Calculated properties

Compound	Symmetry	Method	Remark	Result	experimental value
Mo3Ru	Pm-3n	DFT-r2SCAN	-	magnetization M 0.0 Bohr magnetons per atom	-
ZrSn2O6 (zirconium tin oxide)	#162	DFT-r2SCAN	-	ΔE_f -2.4 eV per atom	-
LuAgZnS3 (lutetium silver zinc sulfide)	#160	a switching path (energies and Berry phases in r²SCAN)	-	intrinsic coercive field 17.3 MV/cm	-
BaN6	#12	DFT-r2SCAN	without LO-TO splitting	top zone-centre optical mode 2173 cm⁻¹	-
Lu5PtTe4	C2/m	r²SCAN+rVV10, for the best-conducting or the mean polarisation	-	lowest plasmon excitation energy (polarization-averaged or polarized along the best-conducting direction) 15.84 eV	-
Rb2ZnTe2 (rubidium zinc telluride)	#59	r²SCAN+rVV10	-	static dielectric constant 8	-
KBH4	P63mc	DFT-r2SCAN	-	ΔE_f -0.4 eV per atom	KBH4 (Fm-3m): formation enthalpy = -0.3928 eV/atom (298 K)
NaLaTi2O6	R32	rev-vdW-DF2	-	ρ 5.08 g/cm^3; ΔE vs. competing phases 0 meV per atom	-
BaInSn4 intermetallic	#191	DFT-r2SCAN	-	magnetization M 0.0 Bohr magnetons per atom	-
NaCdSb (sodium cadmium antimonide)	#216	DFT-r2SCAN	-	volume per atom 28 Å3/atom	-
Th3IrC (thorium iridium carbide)	#63	DFT-r2SCAN	-	ΔE_f -0.6 eV per atom	-
NaLi2H3 (sodium lithium hydride)	#71	r²SCANh	-	ΔE_f -0.4 eV per atom	-